{"formula": "amorphous InGaZnO4", "case": "H atom (of a hydroxyl; nearest O at 0.979 and 1.81 Å; its O has Zn at 1.95 Å (which has 4 O), In at 2.11 Å (6 O), In at 2.41 Å (6 O)) at interstitial H (charge +1; as a hydroxyl; nearest metals Zn at 2.3 Å, Zn at 2.5 Å, In at 2.5 Å, In at 2.6 Å and In at 2.8 Å)", "xc": "r2SCAN", "remark": "such values missed their lab check, which had only other elements; a learned potential made the glass", "quadrupole coupling C_Q of ²H [MHz]": 0.247, "field-gradient asymmetry η": 0.02}